Relaxed structures from a DFT study of interstitial Cl at the 90° Shockley partial in Si (Fd-3m)

They can include metastable forms and reference structures, such as a clean host or a free molecule. Learned potentials proposed many of the starting structures, and made any amorphous part.

The defect in the dipole's cell (ClSi576, net moment 1 μB), relaxed in r2SCAN:
577
Lattice="18.8433 -18.9121 -0.0004 21.0148 18.9121 -0.0003 0 0 15.3992" pbc="T T T"
Si 16.454 -12.99 0.046
Si 23.083 -12.989 0.044
Si 18.67 -12.202 0.039
Si 25.255 -12.155 0.037
Si 11.928 -9.852 0.034
Si 18.638 -9.842 -0.002
Si 14.167 -9.051 0.001
Si 9.706 -5.788 0.049
Si 30.716 5.788 0.047
Si 32.947 6.659 0.05
Si 26.254 9.06 0.012
Si 21.785 9.855 0.002
Si 28.494 9.858 0.038
Si 15.182 12.153 0.02
Si 21.757 12.214 0.036
Si 17.351 12.995 0.031
Si 23.971 13.004 0.049
Si 21.008 -16.148 0.097
Si 16.55 -15.35 0.086
Si 7.476 -6.655 0.054
Si 9.696 -3.372 0.069
Si 31.876 -3 0.06
Si 5.071 -2.745 0.107
Si 35.352 2.754 0.097
Si 8.644 2.899 0.129
Si 30.728 3.367 0.062
Si 4.34 3.571 0.1
Si 17.261 15.346 0.076
Si 23.875 15.363 0.088
Si 19.432 16.162 0.086
Si 37.96 -0.392 0.163
Si 2.489 0.407 0.181
Si 35.703 0.398 0.204
Si 31.564 -0.707 0.327
Si 4.743 -0.389 0.255
Si 9.089 0.622 0.532
Si 29.286 -0.914 0.82
Si 11.356 0.629 1.425
Si 15.737 -0.398 1.695
Si 24.697 0.424 1.714
Si 26.378 -5.907 1.847
Si 26.445 -3.56 1.799
Si 13.148 -3.475 1.825
Si 19.905 -3.54 1.833
Si 28.687 -2.943 1.783
Si 15.448 -2.743 1.822
Si 22.144 -2.733 1.826
Si 22.427 -0.383 1.774
Si 17.997 0.394 1.762
Si 18.279 2.742 1.822
Si 24.962 2.768 1.847
Si 11.772 2.911 1.785
Si 13.986 3.595 1.805
Si 20.514 3.552 1.839
Si 14.051 5.933 1.843
Si 15.292 -9.841 1.93
Si 21.95 -9.839 1.919
Si 28.52 -9.795 1.866
Si 17.525 -9.056 1.918
Si 24.147 -9.029 1.909
Si 30.742 -6.783 1.858
Si 17.56 -6.692 1.878
Si 24.17 -6.683 1.87
Si 13.084 -5.856 1.881
Si 19.794 -5.9 1.87
Si 27.261 3.478 1.874
Si 20.627 5.911 1.874
Si 27.336 5.863 1.902
Si 16.258 6.698 1.867
Si 22.859 6.706 1.888
Si 9.684 6.801 1.861
Si 16.285 9.04 1.903
Si 22.897 9.069 1.922
Si 11.903 9.811 1.864
Si 18.479 9.852 1.916
Si 25.128 9.856 1.936
Si 17.696 -16.14 2.015
Si 19.893 -15.346 2.013
Si 13.085 -13.022 1.982
Si 19.787 -12.99 1.969
Si 15.314 -12.213 1.966
Si 21.985 -12.194 1.963
Si 10.813 -9.027 1.961
Si 10.827 -6.622 1.962
Si 32.934 -6.012 1.957
Si 6.32 -5.883 1.983
Si 32.898 -3.69 2.024
Si 6.248 -3.511 2.019
Si 35.013 -2.769 2.011
Si 8.468 -2.647 2.029
Si 31.937 2.643 2.031
Si 5.437 2.771 2.035
Si 34.165 3.515 2.015
Si 7.565 3.664 2.041
Si 7.506 5.995 1.968
Si 29.596 6.626 1.964
Si 29.609 9.032 1.963
Si 18.448 12.205 1.954
Si 25.107 12.225 1.969
Si 20.644 13.005 1.966
Si 20.543 15.36 2.006
Si 22.739 16.156 2.018
Si 1.421 -0.396 2.097
Si 34.643 -0.421 2.147
Si 39.031 0.413 2.083
Si 5.808 0.424 2.205
Si 32.361 0.285 2.298
Cl 29.167 0.655 2.303
Si 8.086 -0.31 2.391
Si 12.37 -0.305 3.419
Si 14.662 0.404 3.593
Si 25.434 -2.75 3.744
Si 12.025 -2.647 3.741
Si 19.078 -0.401 3.69
Si 25.648 -0.395 3.681
Si 21.332 0.411 3.699
Si 14.992 2.747 3.721
Si 17.214 3.537 3.749
Si 10.77 3.759 3.735
Si 18.638 -9.842 3.848
Si 25.228 -9.817 3.838
Si 20.853 -9.048 3.839
Si 27.424 -9.039 3.792
Si 14.198 -6.668 3.81
Si 20.884 -6.69 3.8
Si 27.43 -6.716 3.777
Si 29.648 -6.034 3.771
Si 16.453 -5.903 3.797
Si 23.099 -5.886 3.792
Si 29.683 -3.722 3.764
Si 16.552 -3.54 3.752
Si 23.204 -3.53 3.756
Si 18.814 -2.752 3.753
Si 21.599 2.763 3.762
Si 23.856 3.56 3.777
Si 17.323 5.892 3.787
Si 23.965 5.922 3.811
Si 10.778 6.064 3.773
Si 12.997 6.739 3.772
Si 19.536 6.7 3.802
Si 26.218 6.692 3.829
Si 13.004 9.059 3.789
Si 19.572 9.058 3.837
Si 15.205 9.822 3.834
Si 21.008 -16.148 3.946
Si 16.553 -15.349 3.931
Si 16.455 -12.99 3.895
Si 23.084 -12.987 3.894
Si 18.67 -12.201 3.888
Si 25.256 -12.152 3.887
Si 11.929 -9.847 3.885
Si 14.169 -9.048 3.851
Si 7.477 -6.653 3.903
Si 9.707 -5.786 3.898
Si 9.697 -3.37 3.918
Si 35.357 2.756 3.944
Si 28.295 2.854 3.945
Si 4.34 3.572 3.949
Si 30.715 5.808 3.907
Si 32.948 6.667 3.904
Si 26.252 9.07 3.857
Si 21.786 9.855 3.851
Si 28.495 9.861 3.887
Si 15.181 12.152 3.881
Si 21.757 12.215 3.886
Si 17.35 12.997 3.883
Si 23.971 13.005 3.898
Si 17.259 15.35 3.933
Si 23.876 15.363 3.937
Si 19.432 16.163 3.937
Si 31.822 -2.896 3.952
Si 5.072 -2.745 3.956
Si 37.961 -0.39 4.007
Si 2.487 0.407 4.032
Si 8.645 2.899 3.978
Si 30.71 3.393 3.951
Si 4.742 -0.389 4.106
Si 35.708 0.402 4.052
Si 27.78 0.537 4.064
Si 31.382 -0.618 4.307
Si 9.089 0.621 4.381
Si 11.357 0.629 5.273
Si 29.163 -0.602 5.475
Si 15.739 -0.397 5.542
Si 22.364 -0.379 5.642
Si 17.999 0.393 5.608
Si 24.605 0.43 5.628
Si 11.772 2.91 5.634
Si 28.521 -9.793 5.714
Si 30.742 -6.784 5.705
Si 17.558 -6.693 5.727
Si 24.167 -6.688 5.722
Si 13.086 -5.853 5.73
Si 19.791 -5.901 5.721
Si 26.373 -5.917 5.702
Si 26.439 -3.578 5.681
Si 13.149 -3.473 5.675
Si 19.898 -3.542 5.683
Si 28.65 -2.881 5.662
Si 15.449 -2.742 5.671
Si 22.133 -2.733 5.68
Si 18.278 2.741 5.67
Si 24.933 2.782 5.718
Si 13.987 3.594 5.653
Si 20.511 3.552 5.689
Si 14.052 5.932 5.691
Si 20.627 5.911 5.723
Si 16.259 6.696 5.717
Si 22.857 6.709 5.739
Si 9.685 6.802 5.709
Si 11.905 9.811 5.71
Si 13.092 -13.019 5.83
Si 19.786 -12.992 5.818
Si 15.318 -12.21 5.815
Si 21.984 -12.196 5.812
Si 15.293 -9.84 5.779
Si 21.947 -9.841 5.769
Si 17.525 -9.055 5.768
Si 10.816 -9.019 5.812
Si 24.144 -9.033 5.759
Si 10.829 -6.616 5.812
Si 32.926 -5.99 5.804
Si 6.321 -5.883 5.833
Si 27.189 3.627 5.833
Si 7.507 5.996 5.817
Si 27.308 5.968 5.797
Si 29.594 6.647 5.825
Si 16.286 9.038 5.754
Si 29.611 9.047 5.817
Si 22.897 9.071 5.772
Si 18.48 9.852 5.765
Si 25.127 9.858 5.788
Si 18.448 12.206 5.803
Si 25.108 12.227 5.818
Si 20.644 13.005 5.815
Si 17.695 -16.141 5.864
Si 19.891 -15.347 5.863
Si 32.878 -3.662 5.872
Si 6.25 -3.511 5.868
Si 35.003 -2.759 5.862
Si 8.47 -2.647 5.879
Si 1.416 -0.396 5.947
Si 39.023 0.412 5.934
Si 31.959 2.658 5.881
Si 5.438 2.771 5.885
Si 34.18 3.521 5.86
Si 7.566 3.664 5.89
Si 20.544 15.361 5.857
Si 22.739 16.157 5.868
Si 34.652 -0.408 5.996
Si 5.809 0.425 6.054
Si 8.088 -0.309 6.24
Si 32.383 0.32 6.166
Si 12.371 -0.304 7.269
Si 27.985 0.338 7.347
Si 14.663 0.403 7.442
Si 19.056 -0.4 7.549
Si 25.708 -0.384 7.508
Si 27.422 -9.049 7.643
Si 27.427 -6.729 7.628
Si 29.647 -6.058 7.623
Si 16.451 -5.904 7.647
Si 23.096 -5.885 7.642
Si 29.66 -3.756 7.591
Si 16.549 -3.541 7.603
Si 23.197 -3.529 7.609
Si 18.809 -2.753 7.605
Si 25.414 -2.731 7.592
Si 12.026 -2.646 7.591
Si 21.297 0.416 7.567
Si 14.992 2.746 7.57
Si 28.377 2.679 7.647
Si 21.581 2.767 7.622
Si 17.215 3.533 7.598
Si 23.834 3.567 7.642
Si 10.771 3.759 7.584
Si 17.324 5.888 7.635
Si 10.778 6.064 7.622
Si 12.998 6.738 7.62
Si 13.004 9.058 7.636
Si 16.456 -12.99 7.744
Si 23.082 -12.99 7.743
Si 18.671 -12.202 7.738
Si 25.254 -12.156 7.736
Si 11.929 -9.85 7.734
Si 18.637 -9.842 7.698
Si 25.225 -9.823 7.688
Si 14.168 -9.049 7.7
Si 20.852 -9.048 7.689
Si 14.197 -6.669 7.66
Si 20.883 -6.69 7.65
Si 9.708 -5.783 7.75
Si 23.956 5.931 7.668
Si 19.536 6.699 7.651
Si 26.196 6.738 7.715
Si 19.574 9.057 7.685
Si 26.242 9.102 7.729
Si 15.203 9.827 7.68
Si 21.786 9.855 7.701
Si 28.493 9.869 7.743
Si 15.178 12.159 7.722
Si 21.759 12.214 7.735
Si 17.349 13 7.731
Si 23.972 13.005 7.749
Si 21.007 -16.149 7.796
Si 16.556 -15.349 7.782
Si 7.477 -6.647 7.756
Si 9.698 -3.368 7.769
Si 31.784 -2.88 7.79
Si 5.074 -2.745 7.805
Si 35.36 2.756 7.793
Si 8.645 2.899 7.828
Si 30.719 3.38 7.77
Si 4.339 3.57 7.799
Si 30.715 5.797 7.753
Si 32.947 6.663 7.75
Si 17.256 15.352 7.777
Si 23.879 15.363 7.786
Si 19.43 16.163 7.787
Si 37.959 -0.391 7.865
Si 2.489 0.406 7.879
Si 35.704 0.4 7.909
Si 4.744 -0.389 7.954
Si 31.307 -0.595 8.107
Si 9.09 0.621 8.231
Si 29.059 -0.593 9.147
Si 11.358 0.628 9.124
Si 15.731 -0.398 9.397
Si 24.622 0.415 9.438
Si 26.37 -5.92 9.547
Si 26.438 -3.581 9.514
Si 13.147 -3.475 9.525
Si 19.896 -3.543 9.535
Si 28.649 -2.882 9.48
Si 15.446 -2.744 9.522
Si 22.129 -2.733 9.529
Si 22.376 -0.38 9.481
Si 17.987 0.394 9.468
Si 18.271 2.742 9.526
Si 24.953 2.758 9.548
Si 11.772 2.91 9.484
Si 13.987 3.593 9.503
Si 20.502 3.555 9.547
Si 14.052 5.93 9.54
Si 15.293 -9.84 9.629
Si 21.946 -9.843 9.618
Si 28.522 -9.798 9.563
Si 17.524 -9.056 9.618
Si 24.142 -9.035 9.608
Si 30.746 -6.797 9.551
Si 17.557 -6.693 9.578
Si 24.164 -6.692 9.57
Si 32.924 -5.986 9.645
Si 13.084 -5.855 9.581
Si 19.79 -5.901 9.571
Si 27.255 3.5 9.568
Si 20.621 5.913 9.578
Si 27.327 5.879 9.605
Si 16.26 6.692 9.563
Si 22.851 6.712 9.595
Si 9.685 6.798 9.559
Si 16.289 9.033 9.595
Si 22.894 9.074 9.627
Si 11.907 9.801 9.56
Si 18.481 9.85 9.613
Si 18.451 12.203 9.648
Si 17.697 -16.141 9.714
Si 19.893 -15.347 9.713
Si 13.09 -13.021 9.678
Si 19.787 -12.992 9.668
Si 15.317 -12.211 9.664
Si 21.984 -12.197 9.662
Si 10.813 -9.025 9.661
Si 10.827 -6.62 9.662
Si 6.32 -5.88 9.686
Si 32.87 -3.654 9.697
Si 6.249 -3.509 9.72
Si 34.999 -2.761 9.706
Si 8.47 -2.646 9.73
Si 31.955 2.651 9.715
Si 5.436 2.771 9.735
Si 34.177 3.518 9.705
Si 7.565 3.662 9.74
Si 7.506 5.994 9.667
Si 29.592 6.63 9.667
Si 29.608 9.036 9.665
Si 25.12 9.874 9.653
Si 25.104 12.238 9.677
Si 20.646 13.004 9.664
Si 20.549 15.359 9.701
Si 22.743 16.156 9.717
Si 1.424 -0.396 9.796
Si 34.626 -0.413 9.844
Si 39.036 0.413 9.78
Si 5.808 0.424 9.905
Si 32.336 0.301 9.977
Si 8.087 -0.309 10.09
Si 12.369 -0.305 11.121
Si 27.988 0.326 11.067
Si 25.716 -0.386 11.324
Si 14.66 0.404 11.298
Si 29.665 -3.757 11.413
Si 25.424 -2.734 11.429
Si 12.025 -2.647 11.442
Si 19.062 -0.401 11.399
Si 21.309 0.412 11.409
Si 14.989 2.747 11.424
Si 10.77 3.758 11.435
Si 18.638 -9.841 11.548
Si 25.225 -9.823 11.537
Si 27.422 -9.05 11.491
Si 20.852 -9.048 11.538
Si 14.196 -6.67 11.51
Si 20.883 -6.69 11.499
Si 27.428 -6.731 11.471
Si 29.648 -6.061 11.46
Si 16.45 -5.905 11.498
Si 23.097 -5.885 11.489
Si 16.548 -3.542 11.454
Si 23.202 -3.528 11.454
Si 18.808 -2.753 11.456
Si 28.384 2.652 11.466
Si 21.594 2.762 11.464
Si 17.211 3.536 11.453
Si 23.853 3.556 11.474
Si 17.32 5.891 11.488
Si 23.963 5.918 11.512
Si 10.778 6.062 11.473
Si 12.998 6.732 11.47
Si 19.532 6.7 11.505
Si 26.217 6.687 11.532
Si 13.007 9.05 11.485
Si 19.571 9.058 11.538
Si 15.207 9.815 11.521
Si 21.007 -16.149 11.647
Si 16.557 -15.347 11.632
Si 16.456 -12.988 11.594
Si 23.082 -12.99 11.593
Si 18.671 -12.201 11.588
Si 25.254 -12.157 11.586
Si 11.928 -9.853 11.584
Si 14.167 -9.051 11.55
Si 7.476 -6.653 11.605
Si 9.707 -5.787 11.599
Si 9.697 -3.371 11.619
Si 31.796 -2.902 11.636
Si 35.361 2.757 11.639
Si 30.723 3.369 11.61
Si 4.339 3.57 11.65
Si 30.715 5.788 11.598
Si 32.946 6.66 11.598
Si 26.252 9.067 11.564
Si 21.783 9.857 11.554
Si 28.494 9.86 11.589
Si 15.187 12.143 11.551
Si 21.757 12.216 11.587
Si 17.354 12.994 11.576
Si 23.969 13.01 11.605
Si 17.266 15.346 11.614
Si 23.875 15.367 11.64
Si 19.437 16.161 11.629
Si 5.072 -2.744 11.657
Si 37.969 -0.392 11.703
Si 2.488 0.406 11.732
Si 35.72 0.403 11.734
Si 8.644 2.899 11.678
Si 4.744 -0.389 11.806
Si 31.34 -0.617 11.963
Si 9.088 0.621 12.082
Si 29.063 -0.623 12.844
Si 11.355 0.629 12.975
Si 15.736 -0.398 13.248
Si 28.668 -2.898 13.312
Si 22.391 -0.384 13.324
Si 17.996 0.393 13.319
Si 24.644 0.414 13.268
Si 11.771 2.91 13.335
Si 28.52 -9.797 13.413
Si 30.75 -6.801 13.389
Si 17.558 -6.693 13.427
Si 24.166 -6.69 13.417
Si 13.084 -5.856 13.43
Si 19.791 -5.902 13.42
Si 26.374 -5.922 13.392
Si 26.448 -3.584 13.353
Si 13.148 -3.475 13.376
Si 19.898 -3.543 13.383
Si 15.447 -2.743 13.373
Si 22.132 -2.734 13.374
Si 18.278 2.742 13.374
Si 24.959 2.757 13.39
Si 27.261 3.486 13.398
Si 13.985 3.595 13.356
Si 20.512 3.551 13.392
Si 14.05 5.932 13.394
Si 20.626 5.91 13.425
Si 27.332 5.867 13.448
Si 16.257 6.698 13.416
Si 22.858 6.706 13.439
Si 9.684 6.799 13.41
Si 16.284 9.04 13.45
Si 11.907 9.798 13.407
Si 13.091 -13.018 13.527
Si 19.785 -12.992 13.519
Si 15.318 -12.21 13.514
Si 21.983 -12.197 13.512
Si 15.293 -9.84 13.479
Si 21.947 -9.842 13.468
Si 17.525 -9.056 13.468
Si 10.813 -9.028 13.51
Si 24.143 -9.035 13.457
Si 10.827 -6.622 13.512
Si 32.942 -6.027 13.479
Si 6.32 -5.884 13.534
Si 32.915 -3.708 13.511
Si 35.023 -2.773 13.546
Si 7.506 5.994 13.518
Si 29.594 6.625 13.513
Si 29.609 9.031 13.513
Si 22.897 9.068 13.474
Si 18.478 9.852 13.465
Si 25.129 9.853 13.491
Si 18.448 12.205 13.5
Si 25.108 12.223 13.521
Si 20.643 13.005 13.515
Si 17.692 -16.141 13.566
Si 19.89 -15.348 13.564
Si 6.248 -3.511 13.569
Si 8.468 -2.647 13.579
Si 1.417 -0.394 13.649
Si 39.024 0.412 13.633
Si 31.964 2.653 13.563
Si 5.438 2.771 13.585
Si 34.183 3.522 13.556
Si 7.565 3.663 13.59
Si 20.543 15.361 13.554
Si 22.738 16.159 13.569
Si 34.681 -0.42 13.672
Si 32.42 0.312 13.779
Si 5.809 0.425 13.756
Si 8.087 -0.31 13.941
Si 28.015 0.322 14.765
Si 12.368 -0.305 14.97
Si 25.746 -0.401 15.149
Si 14.66 0.404 15.146
Si 19.077 -0.401 15.249
Si 27.423 -9.048 15.342
Si 20.885 -6.69 15.349
Si 27.425 -6.727 15.322
Si 29.652 -6.078 15.304
Si 16.452 -5.904 15.347
Si 23.1 -5.886 15.338
Si 29.702 -3.776 15.252
Si 16.551 -3.541 15.304
Si 23.203 -3.53 15.3
Si 18.813 -2.752 15.305
Si 25.426 -2.74 15.265
Si 12.024 -2.647 15.292
Si 21.332 0.41 15.259
Si 28.391 2.646 15.307
Si 14.992 2.747 15.272
Si 21.601 2.761 15.313
Si 17.213 3.537 15.3
Si 23.86 3.554 15.319
Si 10.77 3.759 15.286
Si 17.322 5.892 15.337
Si 10.777 6.064 15.324
Si 12.996 6.74 15.323
Si 13.003 9.06 15.34
Si 25.226 -9.821 15.387
Si 20.853 -9.048 15.388
Si 14.197 -6.67 15.36
Si 23.966 5.916 15.36
Si 19.535 6.7 15.352
Si 26.222 6.678 15.379
Si 19.572 9.058 15.387
Si 15.204 9.823 15.38
